DFT results

crystal  system  method  remark  core-level Zr 3d5/2 binding-energy shift (relative to the substrate's own line) [eV]  initial-state part of the Zr 3d5/2 shift (relative to the substrate's own line) [eV]  final-state (screening) part of the Zr 3d5/2 shift (relative to the substrate's own line) [eV]
bare monoclinic ZrO2(-111)  surface Zr atom (bonded to 6 O, and to C of the adsorbate; 0.8 Å below the adsorbate-free surface's top heavy atom) beside intact adsorbed InMe3, coverage 0.75 per nm²  r²SCAN ΔSCF on r²SCAN+rVV10 geometries  its lab check passed, but had no case like this; less sure for a transition metal in a compound  0.05  0.08  -0.03